First-principles data

| Crystal | Symmetry | Case | Theory | Remark | Result |
|---|---|---|---|---|---|
| Au2CaF8 | P4/mcc, #124 | calculated at 300 K | r2SCAN | - | wavenumber below which vibrational modes carry 50% of the heat current 30 cm-1; wavenumber below which vibrational modes carry 90% of the heat current 192 cm-1 |
| CaTe4Y2 | P2/m, #10 | mobile electrons | HSE06+SOC | - | thermoelectric power at 600 K and a carrier density of 1e+18 cm⁻³ -537 μV/K; thermoelectric power at 600 K and a carrier density of 1e+19 cm⁻³ -343 μV/K; thermoelectric power at 600 K and a carrier density of 1e+20 cm⁻³ -174 μV/K; thermoelectric power at 600 K and a carrier density of 1e+21 cm⁻³ -62 μV/K |
| GeLu2O5 | C2/c, #15 | - | r2SCAN | - | rms displacement of Lu along the a axis at 298 K 0.068 Å; b-axis RMS displacement of Lu at 298 K 0.073 Å; √⟨u_c²⟩ of Lu at 298 K 0.068 Å; rms displacement of Ge along the a axis at 298 K 0.063 Å; b-axis RMS displacement of Ge at 298 K 0.065 Å; √⟨u_c²⟩ of Ge at 298 K 0.073 Å |
| r-BS | R-3m | at 300 K | r²SCAN+rVV10 | - | wavenumber below which vibrational modes carry 50% of the heat current 152 cm-1; wavenumber below which vibrational modes carry 90% of the heat current 280 cm-1 |
| AgO3Ta | P4/mbm, #127 | holes | r²SCAN+SOC | - | thermoelectric power at 600 K and a carrier density of 1e+18 cm⁻³ 748 μV/K; thermoelectric power at 600 K and a carrier density of 1e+19 cm⁻³ 550 μV/K; thermoelectric power at 600 K and a carrier density of 1e+20 cm⁻³ 358 μV/K; thermoelectric power at 600 K and a carrier density of 1e+21 cm⁻³ 201 μV/K |
| Ba2Ag2ZnO2Se2 | Cmce | - | r2SCAN | has imaginary modes | high-frequency dielectric constant ε∞ 6.14; n 2.48; birefringence 0.019; sub-bandgap reflectance 0.181; electronic polarisability 27.9 Å³ per formula unit; highest LO frequency of the IR-active modes 609 cm-1 |
| Bi2AlCrO6 | R3 | at 300 K | r²SCAN+U | - | phononic part of the thermal conductivity for heat flow along the crystallographic a axis 4.3 W/m·K; lattice thermal conductivity along the b axis 4.3 W/m·K; phonon thermal conductivity parallel to c 4.8 W/m·K |
| CuGaS2 | Pmn21 | at 300 K | r2SCAN | - | third- to second-order force ratio F3/F2 in percent at classical thermal displacements 21; 100 × τ_4ph⁻¹/τ_total⁻¹ for heat-carrying modes 16; percentage of κ_lat carried by phonon coherences 3 |